According to r2SCAN+rVV10, LiTlAgCl₃ [P2₁/m, no. 11] has a hole effective mass along the b axis of 2.1 m0, an effective hole mass along a direction 2° from the a axis of 4.2 m0 and a hole effective mass at 2° from the c* axis of 12 m0.